* intermetallic MoCo5 (space group P-62m), (10-10) slab, 7.5 Å thick film: vdW-DF2 (remark: doubtful: it includes the strain energy of another functional's geometry) surface energy per unit area 2.17 J m⁻²
* ordered CdSn0.5Ge0.5P2 (space group I-4): HSE06 hybrid DFT calculated largest spacing between adjacent energy levels near the Fermi level 1.430 eV, calculated highest occupied to lowest unoccupied eigenvalue gap 1.430 eV
* intermetallic Fe3Co2Pt (space group P-3m1), (10-10) slab, 3.5 Å thick film: DFT (PBEsol) ⟨d_NN⟩ 2.268 angstrom, slab thickness between the outermost nuclei 2.377 angstrom, smallest interatomic separation 2.164 angstrom
* HfZrS2Se2 (space group C2/m): r²SCAN+D3(BJ) m_e* 0.61 m0